r2SCAN+U gives MnYGeO₅ (space group P1̄) (temperature: 600 K) a lattice contribution to the thermal conductivity parallel to a of 2.0 W/(m K), a κph ∥ b of 2.4 W/(m K) and a phonon thermal conductivity parallel to c of 2.2 W/(m K).

r²SCAN predicts that BiScB₂O₆ (space group R3̄) has an E_f of -2.63 eV per atom.

r²SCAN gives NdS₂ (space group P2₁/c) (temperature: 300 K) a frequency ω at which the normalized cumulative κL reaches 50% of 53 cm⁻¹ and a frequency ω at which the normalized cumulative κL reaches 90% of 134 cm⁻¹.

HSE06+SOC gives negative charge carriers (e⁻) in Bi₂MgSr₂ (space group Cmc2₁) a peak τ-scaled power factor σS²/τ at 300 K under the constraint abs(S) ≥ 100 μV K⁻¹ of 3.5 ×10¹⁰ W/(m K² s) and a peak τ-scaled power factor σS²/τ at 900 K under the constraint abs(S) ≥ 100 μV K⁻¹ of 18 ×10¹⁰ W/(m K² s).

PBEsol gives Co₄Fe₃ (space group I4/mmm) a resistivity at 300 K with current parallel to a of 2.4 uOhm cm and a ρc(300 K) of 2.3 uOhm cm.

r2SCAN+SOC predicts that Ba₂TeSe₅ (space group Cm) (remark: The undoped crystal's own electrons and holes change the coefficient by 10 μV/K or more up to 10¹⁸ per cm³ at 600 K and up to 10¹⁹ at 900 K, and the second set's often at heavier doping and lower temperature too. Those values, of which some even have their sign reversed, hang on the gap, and on giving electrons and holes the same relaxation time. r2SCAN usually makes a gap too narrow. HSE06 gives these bands a gap of 0.99 eV) has a smallest eigenvalue of the σ/τ tensor at zero doping and 300 K of 1.9e-06 ×10¹⁸ per Ω m s, a smallest eigenvalue of the σ/τ tensor at zero doping and 600 K of 0.0027 ×10¹⁸ per Ω m s and a smallest eigenvalue of the σ/τ tensor at zero doping and 900 K of 0.040 ×10¹⁸ per Ω m s.

r²SCAN gives AlGaSr₂S₅ (space group Cmc2₁) an electronic dielectric constant of 5.15, an ε_ion of 8.97, an optical index n of 2.27, a birefringence Δn of 0.082, an optical reflectivity at photon energies below Eg of 0.151 and a clamped-ion polarisability of 27.7 Å³ per formula unit.

r²SCAN predicts that Ag₃P₁₁ (space group Cm) has an elastic modulus c11 of 158 GPa, an elastic modulus c12 of 22.6 GPa, an elastic modulus c13 of 34.4 GPa, an elastic modulus c22 of 106 GPa, an elastic modulus c23 of 39.2 GPa and an elastic modulus c33 of 85.4 GPa.

r2SCAN+SOC predicts that valence-band holes in BiAs₂S₄ (space group P1) (remark: The undoped crystal's own electrons and holes change the coefficient by 10 μV/K or more up to 10¹⁸ per cm³ at 900 K, and the second set's often at heavier doping and lower temperature too. Those values hang on the gap, and on giving electrons and holes the same relaxation time. r2SCAN usually makes a gap too narrow. HSE06 gives these bands a gap of 1.36 eV) has a Seebeck coefficient at 600 K and a carrier concentration of 1e+18 cm⁻³ of 677 μV/K, a Seebeck coefficient at 600 K and a carrier concentration of 1e+19 cm⁻³ of 479 μV/K, a Seebeck coefficient at 600 K and a carrier concentration of 1e+20 cm⁻³ of 285 μV/K and a Seebeck coefficient at 600 K and a carrier concentration of 1e+21 cm⁻³ of 107 μV/K.

r2SCAN+U predicts that BaMnS₂O₈ (space group R3̄) has an E_f of -2.19 eV per atom.

r²SCAN gives PdMgLa (space group P6̄2m) an intrinsic resistivity at 300 K of 65.0 uOhm cm.

r2SCAN+rVV10 gives CuScTe2 (space group C2/m) (at 300 K) a lattice thermal conductivity of 2.3 W/(m K), a lattice contribution to thermal conductivity in the isotopically pure limit of 2.3 W/(m K), a lattice thermal conductivity of a polycrystal with 100 nm grains of 1.6 W/(m K), a phononic thermal diffusivity of 1.4 mm²/s, a volumetric heat capacity at constant volume of 1.60 MJ/(m³ K) and an anharmonic phonon linewidth as a percentage of phonon frequency (weighted by heat capacity) of 2.8.